crystal	symmetry	case	experiment	functional	remark	CBM depth below vacuum [eV]
Al5P2As3	I-4m2	(100) surface, 5.9 Å film	-	DFT-r2SCAN	-	5.02
tetragonal ZrO$_{2}$	-	(100) slab, thickness t = 16.3 Å	ZrO2 (phase not stated): electron affinity = 2.07 eV	DFT-PBE	-	2.25
AlCu2InO4	P-3m1	(11-20) surface, 7.8 Å film	-	DFT-r2SCAN	-	3.94
beta-Ge3N4	P63/m	(0001) surface, 4.6 Å film	-	HSE06@PBE	-	5.36
BiSbTe3	Cm	sheet, 2 layers	-	r2SCAN+D3(BJ)	doubtful	3.89
R-Nb$_{2}$O$_{5}$	C2/m	(100) slab, thickness t = 19.4 Å	Nb2O5 (phase not stated): electron affinity = 4.25 eV	DFT-PBE	-	4.39
B1 Ga1 P2	P3m1	(11$\bar{2}$0) slab, thickness t = 3.5 Å	-	HSE06@PBE	-	4.05
ordered CdS$_{0.8}$Se$_{0.2}$	R3m	(11$\bar{2}$0) slab, thickness t = 6.3 Å	-	HSE06@PBE	-	3.98
SnGeS2	Cm	(010) surface, 5.8 Å film	-	DFT-PBEsol	-	4.00
3R-MoSSe	-	2D sheet, 1-layer	-	DFT-HSE06	doubtful	3.44
orthorhombic LiGaS$_{2}$	-	(100) slab, thickness t = 9.8 Å	-	PBE0@PBE	-	2.84
galena (PbS)	Fm-3m	(110) surface, 8.5 Å film	PbS (Fm-3m): electron affinity = 4.6 eV (300 K)	WC	-	3.24
wurtzite MgO	P6$_{3}$mc	(11$\bar{2}$0) slab, thickness t = 5.0 Å	MgO (Fm-3m): electron affinity = 1 eV	r2SCAN+D4	-	2.19
Sb2 Se3	Pnma	2D sheet, 2-layer-thick film	Sb2 Se3 (Pnma): electron affinity = 4.15 eV	PBE+D3(BJ)	-	4.22
Al1 C1 In1 Te1	R3m	(11$\bar{2}$0) slab, thickness t = 5.8 Å	-	HSE06@PBE	-	4.15
ilmenite-type LiTaO$_{3}$	R$\bar{3}$	(0001) slab, thickness t = 19.3 Å	-	DFT-PBEsol	-	2.38
Sc3AlN4	I4/mmm	(100) surface, 8.8 Å film	-	DFT-PBEsol	-	3.24
CuPt-ordered InP$_{0.5}$As$_{0.5}$	-	(11$\bar{2}$0) slab, thickness t = 6.3 Å	-	DFT-PBEsol	-	4.64
Bi1 O4 P1	Cmcm	(001) slab, thickness t = 14.4 Å	-	DFT-r2SCAN	-	3.11
B1 Cs1 Na2 O3	-	(100)-cut slab, thickness: approx. 9 Å	-	RPBE	-	2.13
ordered InS$_{0.5}$Se$_{0.5}$	-	2D sheet	-	PBE+D3(BJ)	doubtful	4.73
Lu2 N4 O3 Si3	P$\bar{4}$2$_{1}$m	(100) slab, thickness t = 11.4 Å	-	DFT-PBEsol	-	3.38
In2TeSe	R3m	sheet, 1 layer	-	PBE+D3	doubtful	3.76
MgSn2O3	Cmme	sheet, 2 layers	-	r2SCAN+D3(BJ)	-	3.65
Cd2 Cl6 Mg1	P$\bar{3}$1m	2D sheet, 3-layer-thick film	-	r2SCAN+D3(BJ)	-	3.70
wurtzite MgTe	-	(11$\bar{2}$0) slab, thickness t = 6.8 Å	-	DFT-HSE06	-	2.86
N4 Si3	-	(0001)-cut slab, thickness: approx. 7 Å	-	HSE06@PBE	-	3.34
WZ AlAs	-	(11$\bar{2}$0) slab, thickness t = 10.0 Å	AlAs (F-43m): electron affinity = 3.5 eV (approximate value)	DFT-PBE	-	3.75
ordered GaSe$_{0.5}$S$_{0.5}$	P6$_{3}$mc	2D sheet, 1-layer	-	LDA+SOC	doubtful	3.98
Se1 Te1 W1	-	neutral selenium vacancy in a sheet, calculated in a cell of 36 atoms	-	DFT-PBEsol	doubtful	4.19
Ti2N2ClBr	R3m	sheet, 3 layers	-	PBE+D3(BJ)	doubtful	5.16
Ce1 O2 S2 Zr1	R3m	2D sheet, 1-layer	-	DFT-HSE06	doubtful	5.49